Simulation summary

single W atom adsorbed on the Cu(100) surface at a biaxial tensile strain of 3% | transition-state theory on PBEsol with r²SCAN+rVV10's prefactor (remark: not checked against measurements; the adatom is metastable, as it's lower once it enters or rearranges the surface; functionals disagree on its spin) | rate per path of hopping in the easiest direction (25 °C): 0.0014 s⁻¹ | rate per path of hopping in the easiest direction (100 °C): 1.6 s⁻¹ | rate per path of hopping in the easiest direction (250 °C): 5000 s⁻¹ | rate per path of hopping in the easiest direction (400 °C): 420000 s⁻¹
adsorbed Mo monomer on N-modified Ru(0001) (¼ ML N) | transition-state theory on r²SCAN+rVV10 (remark: not checked against measurements; the slab's magnetism may be an artefact; the added element's arrangement is assumed; the prefactor is assumed, and may be tenfold off) | rate per path of hopping in the easiest direction (25 °C): 210 s⁻¹ | rate per path of hopping in the easiest direction (100 °C): 33000 s⁻¹ | rate per path of hopping in the easiest direction (250 °C): 1.2e+07 s⁻¹ | rate per path of hopping in the easiest direction (400 °C): 3.2e+08 s⁻¹